Formula  Case  Functional  Remark  Result
the reaction Si2H6* → SiH3SiH2* + H* on Si-terminated tetragonal WSi2(112) precovered with 4.0 N(CH3)2 per nm²  1.24 nm² cell  harmonic transition-state theory on optB88-vdW//rev-vdW-DF2  the same calculation in rev-vdW-DF2 missed its lab check on clean surfaces' barriers  log10(k1/s⁻¹), forward step, T = 200 °C 4.1; log10(k1/s⁻¹), forward step, T = 300 °C 5.4; log10(k1/s⁻¹), forward step, T = 400 °C 6.3; log10 kb (s⁻¹ per site, unit coverages) at 300 °C 1.0; decadic logarithm of the reactive sticking coefficient at 300 °C in the absence of blocking by the layer -6.2
dissociation of adsorbed HCOOH into adsorbed COOH and H on CO-precovered Ir(211) (9.1 CO per nm²)  A = 1.09 nm²  harmonic transition-state theory on optB88-vdW//rev-vdW-DF2  the same calculation in rev-vdW-DF2 missed its lab check on clean surfaces' barriers  log10(k1/s⁻¹), forward step, T = 200 °C 5.2; log10(k1/s⁻¹), forward step, T = 300 °C 6.5; log10(k1/s⁻¹), forward step, T = 400 °C 7.4; log10 kb (s⁻¹ per site, unit coverages) at 300 °C 3.2